With PBEsol against the same mixture relaxed again, we obtain for Pa4Ba5O15 in P-3c1, No. 165 (compare: mixture) a formation energy with respect to competing phases (PBEsol) of 33 meV/atom. Calculations on Hf15Sr16TeO48 in P1, No. 1 (compare: mixture) with PBEsol against the same mixture relaxed again yield a formation energy with respect to competing phases (PBEsol) of 14 meV/atom. Calculations on PbCu15Zn8GaSn7S32 in P1 (compare: mixture) with PBEsol against the same mixture relaxed again yield a formation energy with respect to competing phases (PBEsol) of 27 meV/atom. Calculations on Al2IrY in Cmcm, No. 63 (compare: mixture) with PBEsol against the same mixture relaxed again yield a formation energy with respect to competing phases (PBEsol) of 51 meV/atom. Calculations on FeDySi in P4/nmm, No. 129 (compare: mixture) with PBEsol against the same mixture yield a formation energy with respect to competing phases (PBEsol) of -98 meV/atom. Calculations on BeK2SiS4 in P2/c, No. 13 (compare: mixture) with PBEsol against the same mixture relaxed again yield a formation energy with respect to competing phases (PBEsol) of 11 meV/atom. With PBEsol against the same mixture relaxed again, we obtain for MnIrSi2 in Fm-3m (compare: mixture) a formation energy with respect to competing phases (PBEsol) of 18 meV/atom. With PBEsol against the same mixture relaxed again, we obtain for Hf8Sc7NdN16 in R-3m, No. 166 (compare: mixture) a formation energy with respect to competing phases (PBEsol) of 30 meV/atom. Calculations on IrMgBa in P4/nmm, No. 129 (compare: mixture) with PBEsol against the same mixture relaxed again yield a formation energy with respect to competing phases (PBEsol) of 48 meV/atom. With PBEsol against the same mixture relaxed again, we obtain for Al24OsRe23Si24 in Amm2, No. 38 (compare: mixture) a formation energy with respect to competing phases (PBEsol) of 49 meV/atom. Calculations on Ta4N5 in I4/m (compare: mixture) with PBEsol against the same mixture relaxed again yield a formation energy with respect to competing phases (PBEsol) of -4 meV/atom. With PBEsol against the same mixture relaxed again, we obtain for VNb10TiB24 in P-6m2, No. 187 (compare: mixture) a formation energy with respect to competing phases (PBEsol) of -12 meV/atom.